DFT results

r2SCAN on HSE06 geometries predicts that a carbon dopant on an oxygen site neighboring a magnesium dopant on a hafnium site (C_O–Mg_Hf) in monoclinic hafnia [P2_1/c] (charge +1, spin 1/2, on the O site with 3 Hf at a mean 2.08 Å, about C1 symmetry, nucleus: Hf with 6 O at 2.03 to 2.23 Å and 1 C at 2.40 Å, 2.4 Å from the atom with the most spin) (remark: the isotropic part lacks core polarization) has an isotropic ¹⁷⁷Hf hyperfine coupling a of 63.8 MHz and an axial ¹⁷⁷Hf hyperfine coupling b (A∥ = a + 2b) of 5.50 MHz.